Calculated properties

formula; space group; functional; result
CoPtB; #43; r2SCAN; "minimum Co–B interatomic distance 2.03 Å; minimum Pt–B interatomic distance 2.17 Å"
TlSrLaCuO5; P4mm; r2SCAN; "minimum Cu–O interatomic distance 1.89 Å; minimum Tl–O interatomic distance 2.06 Å; minimum La–O interatomic distance 2.51 Å; minimum Sr–O interatomic distance 2.68 Å"
W2P3; #12; r2SCAN; "nearest-neighbour P–P distance 2.23 Å; minimum W–P interatomic distance 2.42 Å"
EuAuCd; Pnma; r2SCAN; "minimum Au–Cd interatomic distance 2.88 Å; minimum Eu–Au interatomic distance 3.17 Å"
C8H5N5; #2; r2SCAN+rVV10; "minimum C–H interatomic distance 1.08 Å; minimum C–N interatomic distance 1.15 Å"
MnMo2Cl10; P-1; r2SCAN+U+rVV10; "minimum Mo–Cl interatomic distance 2.25 Å; minimum Mn–Cl interatomic distance 2.33 Å"
Tl2Mn3Te6; #12; r2SCAN+rVV10; "minimum Mn–Te interatomic distance 2.76 Å; minimum Tl–Te interatomic distance 3.28 Å"
SbSe; C2/m; r2SCAN+rVV10; minimum Sb–Se interatomic distance 2.65 Å
Rh4InSn6; I-42m; r2SCAN; "minimum Rh–Sn interatomic distance 2.59 Å; minimum Rh–In interatomic distance 3.13 Å"
Y5Ga2Sb2; #64; r2SCAN+rVV10; "nearest-neighbour Ga–Ga distance 2.77 Å; minimum Y–Ga interatomic distance 3.05 Å; minimum Y–Sb interatomic distance 3.13 Å"
Ca5Cu3; #140; r2SCAN; "nearest-neighbour Cu–Cu distance 2.41 Å; minimum Ca–Cu interatomic distance 3.07 Å"
C12H24MnN10O10; P-1; r2SCAN+rVV10; "minimum O–H interatomic distance 0.98 Å; minimum C–H interatomic distance 1.08 Å; minimum C–O interatomic distance 1.23 Å; nearest-neighbour N–N distance 1.31 Å; minimum C–N interatomic distance 1.33 Å; minimum Mn–O interatomic distance 2.14 Å"
C10H10F2O4S2; P-1; r2SCAN+rVV10; "minimum C–H interatomic distance 1.08 Å; minimum C–F interatomic distance 1.34 Å; nearest-neighbour C–C distance 1.38 Å; minimum O–S interatomic distance 1.44 Å"
Sc2NiPt; #225; r2SCAN; "minimum Sc–Ni interatomic distance 2.79 Å; minimum Sc–Pt interatomic distance 2.79 Å"
Cu13CrSi3S16; #218; r2SCAN; "minimum Si–S interatomic distance 2.15 Å; minimum Cr–S interatomic distance 2.18 Å; minimum Cu–S interatomic distance 2.27 Å"
AgTeF6; #163; r2SCAN; "minimum Te–F interatomic distance 1.98 Å; minimum Ag–F interatomic distance 2.34 Å"
Ag3RuF7; #8; r2SCAN; "minimum Ru–F interatomic distance 1.95 Å; minimum Ag–F interatomic distance 2.37 Å"
Y3Sc2; R-3m; r2SCAN; minimum Y–Sc interatomic distance 3.45 Å
C13H14O3; #2; r2SCAN+rVV10; "minimum C–H interatomic distance 1.08 Å; minimum C–O interatomic distance 1.21 Å; nearest-neighbour C–C distance 1.34 Å"
NbNiGe; #139; r2SCAN; "minimum Ni–Ge interatomic distance 2.41 Å; minimum Nb–Ge interatomic distance 2.65 Å"
ordered CoGe0.5Si0.5; #4; r2SCAN; "minimum Co–Si interatomic distance 2.30 Å; minimum Co–Ge interatomic distance 2.34 Å"
RbZn2NpBr8; R-3; r2SCAN+rVV10; "minimum Zn–Br interatomic distance 2.32 Å; minimum Np–Br interatomic distance 2.90 Å; minimum Rb–Br interatomic distance 3.82 Å"
La6CoGa2; #189; r2SCAN; "minimum La–Co interatomic distance 2.81 Å; minimum La–Ga interatomic distance 3.27 Å"
ZrRhZnIn; F-43m; r2SCAN; "minimum Rh–In interatomic distance 2.82 Å; minimum Zr–Rh interatomic distance 2.82 Å; minimum Zr–Zn interatomic distance 2.82 Å"